Calculated properties

Cs2Lu2Bi2S in I4/mmm was studied in PET-MAD-S 1.6 (machine-learned potential), where its V/N equals 38 A^3/atom.